Computed values

Q: What does r2SCAN molecular dynamics give for the recoil ejection of N from the surface of initially bare Cu(110), then modified (added N: 8.4 per nm²) (kick along the outward normal to the N atom, which has 4 N-Cu bonds to the surface and is outermost, 0.72 nm² cell at 0 K, one trajectory after a recoil of 6.308 eV)?
A: The upward displacement of the N atom at 5.92 fs is 0.54 Å, the upward displacement of the N atom at 12.81 fs is 1.07 Å, the upward displacement of the N atom at 20.25 fs is 1.50 Å, the upward displacement of the N atom at 32.56 fs is 2.03 Å, the upward displacement of the N atom at 47.75 fs is 2.56 Å and the upward displacement of the N atom at 64.55 fs is 3.08 Å.